First-principles data

removal of one oxygen atom from an isolated CrO2(OH) molecule to leave CrO(OH) by PBE0-D3(BJ)//ωB97X-D3(BJ) (remark: not checked against measurements; the double hybrid and the other functionals disagree) => bond dissociation energy D_0 4.38 eV
tetragonal Hf0.5Zr0.5O2 in P42/nmc with Gd at 12.5% and Ce at 6.25% of the cation sites and O vacancies at 3.12% of the O sites for charge neutrality, stress-free, Hf13Zr13Gd4Ce2O62 SQS supercell, one configuration by r²SCAN+rVV10 (remark: not checked against measurements; the tetragonal cell is distorted, and is tetragonal only on average; nearer to cubic than to tetragonal) => shortest edge length of the pseudo-cubic unit cell 5.143 angstrom, intermediate pseudocubic lattice constant 5.160 angstrom, longest pseudocubic lattice parameter 5.164 angstrom
SiBrN(CH3)2* → SiN(CH3)2* + Br* on the Si-terminated NbSi2(10-12) surface by rev-vdW-DF2 (remark: not checked against measurements) => reaction energy at infinite separation of the adsorbed species -0.36 eV
transition state in the aqueous cleavage of the Ge-H bond of GeH3-H by water, 3 further explicit waters, in pure water, direct path with no adduct; at this point: Ge-O forms, Ge-H breaks and 4 H transfers by ωB97M-V/SMD//B3LYP-D4 => Ge-H Wiberg bond order (bond to the leaving group) 0.54, IAO-derived charge of the germanium center 0.58 e, IAO charge q(H) of the leaving atom -0.29 e, Wiberg index for the partially formed Ge-O bond 0.39
reaction Ti(CH3CH(CH3)O)4* → Ti(CH3CH(CH3)O)3(CH3C(CH3)O)* + H* on N/Ti-terminated TiN(100) by optB88-vdW//rev-vdW-DF2 (remark: this method puts whole depositions too far uphill) => reaction energy at infinite separation of the adsorbed species 1.30 eV
Ge-I, H_i–N_Ge, ground-state structure at each charge state q by DD-r²SCAN (remark: unreliable, as a carrier is only weakly bound) => min eig(Pij), elastic dipole tensor, q = -1, EF − E_VBM = 0 (positive for expansion) -6.0 eV, intermediate principal value of the force dipole tensor (elastic dipole, positive for dilation of the crystal) in the -1 charge state, EF at the valence band top -6.0 eV, highest elastic dipole principal value for the defect with charge -1, Fermi level at the top of the valence band (expansion positive) 4.8 eV
NH3 adsorbed on Si-terminated C54-TiSi2(111) by rev-vdW-DF2 => d_min(N–Ti), adsorbate N to surface Ti 2.37 angstrom, largest N-H bond length inside the adsorbate 1.03 angstrom
Si(111) capped by a monolayer of Cl, one on each topmost Si, etch step (*Si)3SiCl + Cl(g) → (*Si)2SiCl2 + *Si• (Cl• breaking the Si-Si back bond), surface unit cell of 1.15 nm² by HSE06-D3(BJ)//r²SCAN+rVV10 (remark: this method missed its lab check on barriers; its electronic state is in doubt; semilocal DFT tends to lower or remove radicals' barriers; the etchant has already bound at the start; the saddle may be that of another motion; without the halogen atom's spin-orbit coupling) => transition-state energy relative to the separated reactants 0.01 eV